Q: What does DFT (r2SCAN) give for La2Cu7Zn2Al (P2/m)?
A: The interband ε2 (0.5 eV) is 105, the interband ε2 (0.75 eV) is 69, the interband ε2 (1 eV) is 47, the interband ε2 (1.25 eV) is 29, the interband ε2 (1.5 eV) is 20 and the interband ε2 (2 eV) is 8.9.

Task: estimate the DFT (r2SCAN) result for Mo₃Nb₄W (P4/mmm).
Answer: interband ε2 (0.5 eV) 53, interband ε2 (0.75 eV) 31, interband ε2 (1 eV) 27, interband ε2 (1.25 eV) 27, interband ε2 (1.5 eV) 29 and interband ε2 (2 eV) 19

Q: What does DFT (r2SCAN) give for Ca2Pd3Sb2 (C2/m)?
A: The interband ε2 (3 eV) is 8.4 and the interband ε2 (5 eV) is 6.0.

Task: estimate the DFT (r2SCAN) result for BaGe₂Pd₉ (I4₁/amd).
Answer: interband ε2 (3 eV) 12 and interband ε2 (5 eV) 4.3

Task: estimate the DFT (r2SCAN) result for Nb₃Ta₂ (Fmmm).
Answer: interband ε2 (3 eV) 19 and interband ε2 (5 eV) 20

Task: estimate the DFT (r2SCAN) result for AgGa₂Sc₂ (C2/m).
Answer: interband ε2 (3 eV) 9.9 and interband ε2 (5 eV) 11

Q: What does DFT (r2SCAN) give for In₆Pd₄Y (I4̄2m)?
A: The interband ε2 (3 eV) is 13 and the interband ε2 (5 eV) is 5.9.

Q: What does DFT (r2SCAN) give for Ag₅Sr₂Zn₂ (P4/mmm)?
A: The interband ε2 (0.5 eV) is 100, the interband ε2 (0.75 eV) is 60, the interband ε2 (1 eV) is 28, the interband ε2 (1.25 eV) is 18, the interband ε2 (1.5 eV) is 19 and the interband ε2 (2 eV) is 10.

Task: estimate the DFT (r2SCAN) result for Ca₃Pd₈Sr (R3m).
Answer: interband ε2 (3 eV) 10 and interband ε2 (5 eV) 4.6

Q: What does DFT (r2SCAN) give for AgBaGa₂Mg (Imm2)?
A: The interband ε2 (3 eV) is 12 and the interband ε2 (5 eV) is 4.7.

Q: What does r2SCAN+rVV10 give for CoGa₂Se₄ (P3̄m1)?
A: The interband ε2 (3 eV) is 5.8 and the interband ε2 (5 eV) is 11.

Q: What does DFT (r2SCAN) give for ScTaRu (I4/mmm)?
A: The interband ε2 (3 eV) is 21 and the interband ε2 (5 eV) is 12.